First-principles data

* barium strontium copper germanide BaSrCu2Ge4 in C2/m, 2 + 2 superlattice: PET-MAD-S 1.6 (machine-learned potential) mean atomic volume 21.6 A^3/atom
* ordered Mo0.5W0.5B2 in R3m, 1 + 1 superlattice: DFT (PBEsol) mean atomic volume 9.0 A^3/atom
* MgAlY6C2 in P4/mmm, 1 + 1 superlattice: r²SCAN+D3(BJ)-ATM mean atomic volume 23.9 A^3/atom
* calcium zinc phosphide CaZnP in C2/m: DFT (PBEsol) mean atomic volume 20.5 A^3/atom